At the WC+SOC level, trigonal Re2Cr [P-3m1, #164] shows a computed band gap of 0.00 eV.

At the HSE06@PBE level, M'-LuTaO4 (biaxial ε_∥ = +2%, (001) plane) shows a computed band gap of 6.09 eV.

According to revPBE, tetragonal ScTaO4 [P-4m2, #115] has a computed band gap of 2.61 eV.

According to HSE06@PBE, HfZrSnS6 [P3m1] (-1% biaxial strain in the (0001) plane) has a computed band gap of 1.72 eV.

According to PBE0@PBE, orthorhombic Cs2Pb2Cl5Br [Cmmm, #65] (shear strain of +3% between the [010] and [100] directions) has a computed band gap of 3.23 eV.

According to optB86b-vdW, monoclinic ordered CaBr1.5Cl0.5 [Pm, #6] (+2.4% [001] uniaxial strain) has a computed band gap of 4.53 eV.

At the r2SCAN+D3(BJ) level, hexagonal TaTiS2Te2 [P-6m2, #187] shows a computed band gap of 0.00 eV.

According to DFT-PBEsol, orthorhombic Zr5TiN6 [Pmmm, #47] (biaxial ε_∥ = -3%, (001) plane) has a computed band gap of 0.00 eV.